Task: estimate the DFT-r2SCAN result for Mg2Rh5SnB2 in P4/mbm.
Answer: zz component of the Mg electric-field-gradient tensor in its principal axis system 0.45 ×10²¹ V/m², Mg-site field-gradient asymmetry parameter 0.32, magnitude of e²qQ/h at the Mg site 2.17 MHz, position of the highest-frequency peak in the magnesium NQR spectrum 0.638 MHz, zz component of the Sn electric-field-gradient tensor in its principal axis system 13.2 ×10²¹ V/m² and Sn-site field-gradient asymmetry parameter 0.00